- ZrSnS2Se2 (Imm2): r2SCAN lattice constant a 7.524 Å, lattice constant b 7.537 Å, lattice constant c 10.84 Å, density 4.669 g/cm³, mean distance to the nearest neighbour 2.604 Å
- rock salt GaN (Fm-3m): r2SCAN lattice constant a 4.224 Å, density 7.378 g/cm³, mean distance to the nearest neighbour 2.112 Å, mean distance from Ga to its 6 nearest neighbours 2.112 Å [lab value: GaN (wurtzite, P63mc): density 6.15 g/cm³ (300 K)]
- Al₂GaInN₄ (P-42m), at 2.5 GPa: r2SCAN lattice constant a 4.540 Å, lattice constant c 4.536 Å, density 5.232 g/cm³, mean distance to the nearest neighbour 1.935 Å, shortest distance from Al to its first shell of neighbours 1.901 Å, longest distance from Al to its first shell of neighbours 1.901 Å
- NbO₃Sr (Imma): r2SCAN lattice constant a 5.695 Å, lattice constant b 8.043 Å, lattice constant c 5.719 Å, density 5.795 g/cm³, mean distance to the nearest neighbour 2.146 Å